Crystal, Symmetry, Case, measured, Method, Formation energy from the elements [eV per atom]
NASICON-type NaHf₂As₃O₁₂, -, -, -, r2SCAN+rVV10, -2.31
tetragonal Zr₃Si, P4₂/n, -, "formation enthalpy -52 kcal/mol (single crystal, 298.15 K)", r2SCAN meta-GGA, -0.60
tetragonal BiHfSc, I4/mmm, no spin, -, r2SCAN+rVV10, -0.48
tetragonal ordered CdTe₀.₇₅Se₀.₂₅, I4̄2m, -, -, r2SCAN+rVV10, -0.57
Rh4C, R-3m, no spin, -, r2SCAN meta-GGA, 0.30
trigonal Bi₃Pd₂Te, P3̄m1, -, -, r2SCAN+rVV10, -0.23
trigonal Sb₄As₂S₃, P3̄m1, -, -, HSE06+D3, -0.07
cubic ZrMg₆S₈, Fm3̄m, -, -, r2SCAN meta-GGA, -1.69
tetragonal Al₂ZnV, P4/mmm, -, -, r2SCAN meta-GGA, -0.22
tetragonal Ti₂La₃N₆, I4/mmm, -, -, r2SCAN meta-GGA, -1.63
monoclinic CdSO₃, P2₁/c, -, -, r2SCAN meta-GGA, -1.35
tetragonal IrLaSiN, P4/nmm, -, -, r2SCAN meta-GGA, -1.41
monoclinic GaAgTeSe, Cc, -, -, r2SCAN+rVV10, -0.40
orthorhombic Ti₆SiN₄, Cmcm, -, -, r2SCAN meta-GGA, -1.62
La2SF4, R-3m, -, -, HSE06 hybrid DFT, -3.91
CrB-type NbB, Cmcm, -, -, r2SCAN meta-GGA, -0.85
α-Cu₂As₂O₇, -, -, -, r2SCAN meta-GGA, -1.11
Nd2CoMnO6, P21/c, -, -, r2SCAN+U, -2.80
orthorhombic BiK₂Cl₅, Pnma, -, -, HSEsol, -1.63
orthorhombic MnSeO₃, Pnma, -, "MnSeO3 (amorphous): formation enthalpy -165.9 kcal/mol (298 K, solution calorimetry)", r2SCAN+rVV10, -1.39
monoclinic Ta₅TiC₄, C2/m, -, -, r2SCAN meta-GGA, -0.70
monoclinic Al₂W₃Si₄, C2, -, -, r2SCAN meta-GGA, -0.27
tetragonal ZnK₂GeS₄, I4̄, -, -, r2SCAN meta-GGA, -1.05
Ca8Nb7VO24(O2)4, P1, -, -, r2SCAN meta-GGA, -2.84